Calculated properties

| Formula | Symmetry | Case | Method | Remark | Result |
|---|---|---|---|---|---|
| C2N3Nb3Ta2 | P3m1 | phosphorus at the carbon position (next to 6 Ta), 1 in 8 | HSE12s | - | density of states within about 0.4 eV of the Fermi level 0.370 states/eV per atom |
| Al2NbRhRu2 | P4mm | - | MACE-MPA-0 (machine-learned potential) | - | shear modulus (Hill average) 81.08 GPa; Young's modulus (Hill average) 215.6 GPa; elastic constant C11 309.0 GPa; elastic constant C12 120.2 GPa; elastic constant C13 192.5 GPa; elastic constant C33 281.8 GPa |
| Hg2Zn3S3Se2 | R3m | Br substituting for Se (site 1 of 2), 1 in 8 | r²SCAN+SOC | doubtful: it includes the strain energy of another functional's geometry | substitution energy 0.5 eV |
| (11-20)-oriented Bi2O6U surface | P-3m1 | 3.9 Å film | MACE-MPA-0 (machine-learned potential) | - | surface energy 0.2 J/m2 |
| SiAs | - | neutral Si vacancy (site 3 of 3) in a sheet, 36-atom cell | HISS+SOC | - | ionization potential 5.6 eV |
| (11-20)-oriented AsInSeZn surface | R3m | 8.3 Å film | r²SCAN+SOC | - | ionization potential 5.5 eV |
| (010)-oriented Cl3RbSn surface | Amm2 | 15.2 Å film | PBEsol+D3 | doubtful: the cells may differ in a second way, such as a distortion that only some of them made, so their differences needn't come from the stated change | ionization potential 5.3 eV |
| HgZn3S4 | P-43m | Cl substituting for S, 1 in 16 | DFT-HSE06 | - | calculated widest gap near the Fermi level 2.231 eV; calculated gap between filled and empty levels 0.000 eV |
| Ga3AlP2Sb2 | R3m | (11-20) surface, 10.2 Å film | DFT (LDA) | - | electron affinity 4.4 eV |
| (11-20)-oriented CuLa2Si surface | R3m | 8.4 Å film | DFT-HSE06 | - | calculated band gap 0.0 eV |
| HfZrS3Te | Pm | sheet, 2 layers | rev-vdW-DF2 | doubtful | work function 5.1 eV |
| (110)-oriented Ag7Cu3 surface | P4mm | 8.0 Å film | r²SCAN+SOC | doubtful: it includes the strain energy of another functional's geometry | surface energy 1.1 J/m2 |
| Si3Ti5 | P63/mcm | platinum at the silicon position, 1 in 12 | r²SCAN+SOC | - | density of states within about 0.4 eV of the Fermi level 0.712 states/eV per atom |
| (100)-oriented AlCu2InTe4 surface | I-4 | 12.2 Å film | DFT-PBEsol | - | calculated smallest direct gap 0.914 eV |
| CGe2Si7 | R3m | neutral silicon monovacancy (site 5 of 7), 30-atom cell | DFT-r2SCAN | - | mean outward shift of the defect site's first shell of neighbours -0.600 Å; largest shift of a host atom 2.270 Å |
| (10-10)-oriented Cs2F6Pt surface | P-3m1 | 10.7 Å film | DFT-HSE06 | - | electron affinity 2.0 eV |
| Cu2MgSr | P63/mmc | - | r²SCAN-L | - | density of states within about 0.4 eV of the Fermi level 0.467 states/eV per atom |
| Cu2HgSiS4 | Pmn21 | Sn substituting for Hg, 1 in 4 | DFT-HSE06 | - | substitution energy 0.3 eV |
| Ag3In3Ni4 | P-3m1 | - | r²SCAN+rVV10 | - | density of states within about 0.4 eV of the Fermi level 0.546 states/eV per atom |
| ZrCu4Al8 | Immm | neutral C interstitial, 26-atom cell, from the pure elements | DFT-r2SCAN | - | formation energy 0.8 eV |
| (010)-oriented C3Mo2Ta2 surface | C2/m | 7.7 Å film | DFT-HSE06 | - | density of states within about 0.2 eV of the Fermi level 0.337 states/eV per atom |
| L12 Pt3Ag | Pm-3m | Sn substituting for Ag, 1 in 8 | DFT-HSE06 | - | density of states within about 0.4 eV of the Fermi level 0.645 states/eV per atom |
| (11-20)-oriented BaBiO6Rh surface | P312 | 8.1 Å film | DFT-PBEsol | doubtful: the gap is so narrow that the bands may be crossed or inverted | calculated band gap 0.1 eV |
| InTiZr2 | P4/mmm | tantalum at the zirconium position, 1 in 16 | DFT-PBEsol | - | density of states within about 0.4 eV of the Fermi level 1.094 states/eV per atom |
| ordered Mg2In2.5Ga0.5 | - | (001) surface slab, about 14 Å thick (on the ordered crystal's own axes) | DFT-r2SCAN | - | work function 3.9 eV |
| Ga6Sr | P4/mmm | neutral boron interstitial defect, 28-atom cell | DFT (LDA) | - | density of states within about 0.4 eV of the Fermi level 0.325 states/eV per atom |
| (010)-oriented Cd3S2Se surface | Fdd2 | 18.8 Å film | Stillinger-Weber (force field) | - | surface energy 0.9 J/m2 |
| CuMnRbTe2 | Imm2 | neutral tellurium on the manganese site, 30-atom cell | DFT-r2SCAN | - | net spin moment of the cell 5.001 μB; largest spin moment on one atom 4.195 μB |
| Zr2MoRh | Fm-3m | (110) surface, 4.6 Å film | DFT-PBEsol | - | calculated band gap 0.0 eV |
| (10-10)-oriented MgRh2 surface | P63/mmc | 4.4 Å film | DFT-r2SCAN | - | work function 4.1 eV |
| NiTeO2 | R-3m | C substituting for O, 1 in 16 | DFT-PBEsol | - | density of states within about 0.4 eV of the Fermi level 0.469 states/eV per atom; spin polarisation near the Fermi level 4.54 %; net spin moment of the cell 2.327 μB; largest spin moment on one atom 1.341 μB |
| (001)-oriented ordered CdS0.5Se0.5 surface | Pmmn | 7.8 Å film | DFT (LDA) | - | density of states within about 0.2 eV of the Fermi level 0.095 states/eV per atom |